{"compound": "the reaction Ru(acac)3* → Ru(acac)2* + acac* on Ru(0001) precovered with 12.6 Si per nm²", "system": "1.59 nm² cell, acac: acetylacetonate", "method": "r2SCAN+rVV10//rev-vdW-DF2", "remark": "the same calculation in rev-vdW-DF2 missed its lab check on clean surfaces' barriers; the surface itself rearranges; an adsorbed state may be short-lived; the layer has a lower arrangement that the search missed; the search may have missed a lower arrangement of the layer; the path may rise further; only an estimate, as no saddle converged", "transition-state energy relative to the adsorbed reactant [eV]": 0.64}
{"compound": "reaction MoO2(acac)2* → MoO2(acac)* + acac* on Mo(321) precovered with 5.4 CO per nm²", "system": "1.67 nm² cell, acac: acetylacetonate", "method": "rev-vdW-DF2", "remark": "this method missed its lab check on clean surfaces' barriers; the surface itself rearranges; the layer rearranges into a higher form than its reference, and a lower one may exist; DFT didn't follow the whole path", "transition-state energy relative to the adsorbed reactant [eV]": 0.75, "apparent activation barrier, referenced to the gas-phase reactant [eV]": -4.20}